We ran HSE06 with independent particles, at long wavelengths on MnAl3Sb3Se (R3m) and found that its static-limit birefringence Δn(0) at the HSE06 independent-particle level is 0.019 and its HSE06 independent-particle refractive index in the long-wavelength limit is 2.88. We ran HSE06 with independent particles, at long wavelengths on monoclinic Ti3PbO7 (P21/m, #11) and found that its static-limit birefringence Δn(0) at the HSE06 independent-particle level is 0.116 and its HSE06 independent-particle refractive index in the long-wavelength limit is 2.05. We ran HSE06 with independent particles, at long wavelengths on monoclinic CsSi8H (P21/m, #11) and found that its static-limit birefringence Δn(0) at the HSE06 independent-particle level is 0.123 and its HSE06 independent-particle refractive index in the long-wavelength limit is 3.05. We ran HSE06 with independent particles, at long wavelengths on MgPdO3 (R3c) and found that its static-limit birefringence Δn(0) at the HSE06 independent-particle level is 0.082 and its HSE06 independent-particle refractive index in the long-wavelength limit is 2.73.